Simulation summary

Al on In's site with added F near the interface of amorphous HfO2 on amorphous In2O3, 0.3 Å into the amorphous In2O3 from interface 1
functional: HSE06
remark: one site in one model; the glass itself may hold the carrier; the passivant doesn't stay bonded at the defect; its depth differs with its charge; this method missed its lab check
0/-1 trap level above the valence band edge of amorphous In<sub>2</sub>O<sub>3</sub>: 0.99 eV